Computed values

We ran r²SCAN on ScZr₂Co₂ in #127 and found that its maximum sphere-projected spin moment is 1.22 μB, its splitting between spin-up and spin-down bands averaged over the top 1 eV of filled states is 0.045 eV, its mean spin-splitting energy over the first 1 eV of the unoccupied bands is 0.049 eV, its highest degree of spin polarisation of an electric current is 24 % and its stabilization energy of the best altermagnetic state over the best competing magnetic state is 31 meV per magnetic atom.

When V₆AuSn in #200 is calculated with r²SCAN, the maximum sphere-projected spin moment is 1.34 μB.

When La₂Cr₂Ge₂N in #12 is calculated with r²SCAN, the maximum sphere-projected spin moment is 2.50 μB.

When Sc₂Co₃Ga₄ in #69 is calculated with r²SCAN, the maximum sphere-projected spin moment is 1.68 μB.

When CrPd₆Ag in #123 is calculated with r²SCAN, the maximum sphere-projected spin moment is 3.29 μB.

When CaLa₂Y₄ in #166 is calculated with r²SCAN, the maximum sphere-projected spin moment is 0.44 μB.

When EuIrSi₃ in #107 is calculated with r²SCAN, the maximum sphere-projected spin moment is 6.66 μB.

When V₃FeRh₂ in #65 is calculated with r²SCAN, the maximum sphere-projected spin moment is 2.17 μB.

We ran r²SCAN on InRu2O6 in P-3m1 and found that its maximum sphere-projected spin moment is 0.64 μB and its stabilization energy of the best altermagnetic state over the best competing magnetic state is -22 meV per magnetic atom.

We ran r2SCAN+U on CoSnO₃ in #161 and found that its maximum sphere-projected spin moment is 2.57 μB, its splitting between spin-up and spin-down bands averaged over the top 1 eV of filled states is 0.026 eV, its mean spin-splitting energy over the first 1 eV of the unoccupied bands is 0.00 eV and its stabilization energy of the best altermagnetic state over the best competing magnetic state is 5.2 meV per magnetic atom.

When MnTiTe3 in R-3 is calculated with r2SCAN+rVV10, the maximum sphere-projected spin moment is 4.21 μB.

When V₆CrGa in #38 is calculated with r²SCAN, the maximum sphere-projected spin moment is 0.80 μB.

When MgFe2O4 (Fd-3m) is measured, the ordered moment is 3.89 μB (spinel, for Fe, Fe3+ on tetrahedral A site, 14 mol% Mg on A sites, neutron diffraction). When magnesioferrite (MgFe₂O₄) is calculated with r2SCAN+U, the maximum sphere-projected spin moment is 4.03 μB and the stabilization energy of the best altermagnetic state over the best competing magnetic state is -15 meV per magnetic atom.

When Na₆MnTe₄ in #186 is calculated with r2SCAN+rVV10, the maximum sphere-projected spin moment is 4.32 μB and the stabilization energy of the best altermagnetic state over the best competing magnetic state is -0.3 meV per magnetic atom.

We ran r2SCAN+U on Li₂V₂F₇ in #2 and found that its maximum sphere-projected spin moment is 1.88 μB.

When Ti₂PtIn in #123 is calculated with r²SCAN, the maximum sphere-projected spin moment is 0.75 μB and the stabilization energy of the best altermagnetic state over the best competing magnetic state is -96 meV per magnetic atom.

When SrNi₂Pt₃ in #191 is calculated with r²SCAN, the maximum sphere-projected spin moment is 0.54 μB.

We ran r2SCAN+rVV10 on Tl2LaPuS4 in P2/m and found that its maximum sphere-projected spin moment is 4.72 μB.

We ran r2SCAN+U on RaGdCuO₂(BO₃) in #100 and found that its maximum sphere-projected spin moment is 6.90 μB, its splitting between spin-up and spin-down bands averaged over the top 1 eV of filled states is 0.016 eV, its mean spin-splitting energy over the first 1 eV of the unoccupied bands is 0.011 eV and its stabilization energy of the best altermagnetic state over the best competing magnetic state is 0.0 meV per magnetic atom.

When Ti3NiPd2 in Cmmm is calculated with r²SCAN, the maximum sphere-projected spin moment is 0.55 μB.

We ran r²SCAN on Sr₆Co(CN₂)₂N₃ in #18 and found that its maximum sphere-projected spin moment is 1.59 μB and its stabilization energy of the best altermagnetic state over the best competing magnetic state is -8.3 meV per magnetic atom.

We ran r²SCAN on VRh₅Al₄ in #123 and found that its maximum sphere-projected spin moment is 1.32 μB.

When CoRu4Al5 in P4/mmm is calculated with r²SCAN, the maximum sphere-projected spin moment is 0.73 μB.

We ran r2SCAN+U on Sr2Cu(SeO3)2Cl2 in P21/c and found that its maximum sphere-projected spin moment is 0.73 μB and its stabilization energy of the best altermagnetic state over the best competing magnetic state is -7.5 meV per magnetic atom.